DFT results

| Formula | Space group | System | Functional | Remark | Formation energy [eV per atom] | expt. |
|---|---|---|---|---|---|---|
| Sm2ErYP4 | P2/m, no. 10 | - | r²SCAN | - | -1.85 | - |
| Sr4Ti4O11 | Amm2, no. 38 | - | r²SCAN | - | -3.32 | - |
| AgAl0.233Sc0.767O2 | R-3m, no. 166 | random mixed crystal | r²SCAN | - | -2.40 | - |
| K2NaH2IO6·4H2O | P-1 | - | r2SCAN+rVV10 | - | -1.19 | - |
| Y0.35In0.65TaO4 | P2/c | random alloy | r²SCAN | - | -2.94 | - |
| LaCu0.375Ga0.625O3 | R-3c, no. 167 | random mixed crystal | r²SCAN | The cell didn't keep the structure that is given, since the atoms of one kind of site moved 0.19 Å together, so its values are those of a distorted form | -2.69 | - |
| NbVO5 | Pnma, no. 62 | - | r²SCAN | - | -2.72 | - |
| MgSe0.622S0.378 | F-43m | random alloy | r2SCAN+rVV10 | - | -1.52 | - |
| tetragonal lead titanium oxide | P4mm, no. 99 | - | r²SCAN | - | -2.54 | formation enthalpy = -1145.2 kJ/mol, or -2.3738 eV/atom (tetragonal, 298 K) |
| Ba12V4O19 | C2/m | - | r²SCAN | - | -2.87 | - |
| (Bi0.75In0.25)2Se3 | R-3m, no. 166 | random mixed crystal | r2SCAN+rVV10 | - | -0.49 | - |
| Ti0.744Zr0.256S2 | P-3m1, no. 164 | random mixed crystal | r2SCAN+rVV10 | - | -1.57 | - |
| Hf0.25Zr0.75Se3 | P2_1/m, no. 11 | random mixed crystal | r2SCAN+rVV10 | - | -1.23 | - |
| MgW0.35Mo0.65O4 | P2/c | random alloy | r²SCAN | - | -2.54 | - |
| Sr(ClO4)2·4H2O | P-1, no. 2 | - | r2SCAN+rVV10 | - | -0.94 | Sr(ClO4)2(H2O)4 (phase not stated): formation enthalpy = -1962.3 kJ/mol (298 K) |
| NiPtBi | P-3m1 | - | r2SCAN+rVV10 | - | -0.08 | - |